Simulation summary

r2SCAN run on LiNO3 (lithium nitrate) (R-3c), (10-11) surface plane, top layer half a layer of LiO2, then NO, from the bulk band edges finished: electron affinity (EA) = 4.06 eV
r2SCAN with HSE06 band edges run on MgSO4·H2O (C2/c), point defect Li(Mg), at the allowed chemical potentials that minimize its formation energy (remark: further charges may be stable) finished: formation energy with the Fermi level at midgap = -0.79 eV
r2SCAN run on Cr4CoNiS8 (F-43m), (310) surface plane, top layer half a layer of Cr2S4, then 2 S finished: WF = 5.51 eV
HSE06 run on HfSiO4 (I41/amd), Si on Hf's site next to interstitial H finished: metastable donor level (+/0) above Ev = 4.45 eV, metastable donor level (+/0) below Ec = 2.79 eV, metastable acceptor level (0/-) above Ev = 3.48 eV, metastable acceptor level (0/-) below Ec = 3.76 eV, metastable double acceptor level (-/2-) above Ev = 7.08 eV, metastable double acceptor level (-/2-) below Ec = 0.16 eV
HSE06 run on Mn2Na3SbO6 (C2/m), (131) surface plane, top layer O, then Na3Mn2SbO4, from the bulk band edges finished: VBM depth below vacuum = 4.58 eV
r2SCAN+U run on NiBa2F6 (I4/mmm), (101) surface plane, top layer half a layer of F, then Ba finished: filled surface-state position with respect to the VB maximum = 0.19 eV, depth of empty surface states below the conduction band minimum = 0.83 eV, mean in-plane tensile surface stress = -0.1 N/m
HSE06 run on CsTeSe3 (P21/c), Cs vacancy finished: acceptor level (0/-) above Ev = 0.03 eV, acceptor level (0/-) below Ec = 1.28 eV
r2SCAN+rVV10 run on Nd2BC (C2/m), neutral point defect Vac(Nd), Wyckoff position 4i (0.06, 0, 0.36), Nd-rich limit finished: unrelaxed defect formation energy = 3.71 eV
r2SCAN with HSE06 band edges run on ZnBaPF (P4/nmm), point defect P(F), at the allowed chemical potentials that minimize its formation energy (remark: further charges may be stable) finished: defect formation energy ΔHD,q (q = 0, EF = EV) = 4.50 eV, defect formation energy ΔHD,q (q = -1, EF = EV) = 5.46 eV, defect formation energy ΔHD,q (q = -2, EF = EV) = 7.20 eV
r2SCAN+rVV10 run on ZnC4N2S4O8F12 (zinc bis(trifluoromethylsulfonyl)imide) (P21/c), (001) surface plane, top layer F (out of NOF), then F, CF, NO (out of NOF), S, OF, S, O, C, O, ZnF4, O, C, O, S, OF, S and NOF finished: Δz of surface F (positive away from the slab center) = -0.02 angstrom
HSE06 run on 4H-SiC (P63mc), Be on Si's site next to Ga on Si's site finished: pair binding energy (positive means attraction) for Fermi energy at the valence band edge = 0.29 eV, pair binding energy (positive means attraction) for Fermi energy at mid-gap = -0.79 eV, pair binding energy (positive means attraction) for Fermi energy at the conduction band edge = -0.98 eV, pair binding energy (positive means attraction) for neutral defects = 0.29 eV
r2SCAN+U run on Ni0.875Mg0.125WO4 (P2/c), random alloy finished: enthalpy of mixing = 0.2 meV atom⁻¹, interaction parameter Ω = 0.014 eV per shared site, spin magnetisation per atom = 0.00 μB per atom, ρ_calc = 7.79 g/cm³, deviation from Vegard's law, (V − V_Vegard)/V_Vegard = -0.1 %
DD-RSH-CAM run on cubic Sc2O3 (Ia-3), interstitial Mg (remark: further charges may be stable) finished: luminescence band width at 300 K for capture of a hole by the defect with charge +1 = 0.69 eV
HSE06 run on TaInZn2N4 (Pmn21), (110) surface plane, top layer In, then N, from the bulk band edges finished: VBM depth below vacuum = 5.83 eV
HSE06 run on Zn2Sn2As3P (C2), (001) surface, ending in half a plane of As over Zn, from the bulk band edges finished: VBM depth below vacuum = 4.94 eV
HSE06 run on baddeleyite-type hafnium dioxide, Sc(Hf)-Ca(Hf) associate (remark: the host may rearrange around Ca_Hf–Sc_Hf(0)) finished: spin magnetic moment in the 0 charge state = 1 μB
r2SCAN run on AgCu2PSe4 (I-42m), (110) surface, ending in Se over 2 Cu, from the bulk band edges finished: electron affinity (EA) = 5.15 eV
r2SCAN+rVV10 with HSE06 band edges run on CuTiPSe5 (P-1), Pr atom occupying a Cu lattice site, site 2i at 0.04 0.35 0.37 (remark: further charges may be stable) finished: non-4f unpaired-electron count for net charge +2 = 0.00, non-4f unpaired-electron count for net charge +1 = 1
r2SCAN run on GeTa2O6 (Cc) finished: atomic volume = 12.7 Å3/atom
r2SCAN run on ordered In0.5Ga0.5N (Pmc21), (010) surface plane, top layer N, then Ga finished: Δz of surface N (positive away from the slab center) = -0.03 angstrom
HSE06 run on Bi3O2Se3 (I4/mmm), (001) surface plane, top layer Se, then Bi, from the bulk band edges finished: VBM depth below vacuum = 5.32 eV
r2SCAN+rVV10 run on SnBa2Te2S2 (P21/m), (100) surface plane, top layer Te, then Te and Sn finished: surface energy γ = 0.47 J/m²
r2SCAN with HSE06 band edges run on K5Na3Mo4O16 (P1), interstitial O finished: donor level (+/0) above Ev = 1.28 eV, donor level (+/0) below Ec = 4.60 eV, acceptor level (0/-) above Ev = 3.45 eV, acceptor level (0/-) below Ec = 2.43 eV, double acceptor level (-/2-) above Ev = 3.85 eV, double acceptor level (-/2-) below Ec = 2.02 eV
HSE06 run on Sn7Mg12Ba2 (P-3), (10-10) surface plane, top layer Mg, then Sn and Ba, from the bulk band edges finished: VBM depth below vacuum = 3.09 eV